## RuFeTiHf (space group P4mm)
r²SCAN results
states at the Fermi level per eV per atom of its element (Hf 5d): 0.22
states at the Fermi level per eV per atom of its element (Ti 3d): 0.27
states at the Fermi level per eV per atom of its element (Fe 3d): 0.23
states at the Fermi level per eV per atom of its element (Ru 4d): 0.12